Within HISS, SrCu2SiSe4 [I-42m] (on the lattice of CaCu2SiSe4) is found to have a computed band gap E_g of 2.90 eV.
YZrInGa [P4mm] (on the lattice of ScZrInGa) was studied in optB88-vdW, where its computed band gap E_g equals 0.00 eV.
Within DD-r²SCANH, Ba2LaTaO6 [C2/m] is found to have a computed band gap E_g of 6.02 eV.
Within DD-RSH-CAM, Ag2PbBr4 [C2/m] is found to have a computed band gap E_g of 4.32 eV.
Within r²SCAN50, Li2ZnSnTe4 [I-42m] is found to have a computed band gap E_g of 3.41 eV.
Tl2PdCl3Br [Amm2] (uniaxial [001] strain of +0.8%) was studied in hybrid DFT (HSE06), where its computed band gap E_g equals 1.97 eV.
MoTaCN [P31m] was studied in HSEsol, where its computed band gap E_g equals 0.00 eV.
HgTl2F2 [I4/mmm] was studied in hybrid DFT (HSE06), where its computed band gap E_g equals 1.49 eV.
Within HISS, ordered Hg0.2Zn0.8S0.8Se0.2 [R3m] is found to have a computed band gap E_g of 1.51 eV.
Within rVV10, GaSCl [P2_1/m] is found to have a computed band gap E_g of 2.26 eV.
Within HSE03+SOC, ordered SrLuCuSe1.5S1.5 [Cm] (under uniaxial strain of +3% in the [010] direction, other dimensions fixed) is found to have a computed band gap E_g of 1.93 eV.
ordered Mg0.5Hg0.5S [P-4m2] (at 1 gigapascals) was studied in PBE0@PBE, where its computed band gap E_g equals 2.86 eV.